| Formula | Theory | Remark | Transition-state Ru–O bond length for the bond being broken [Å] | q$_{Bader}$(ads) at the TS [e] | Zero-point energy correction to the forward activation energy [eV] |
|---|---|---|---|---|---|
| loss of one O atom from adsorbed RuO$_{3}$ to the Ru(0001) surface, leaving RuO$_{2}$* and O* | rev-vdW-DF2 | the saddle has no imaginary mode on a rigid slab | 2.14 | -1.40 | -0.03 |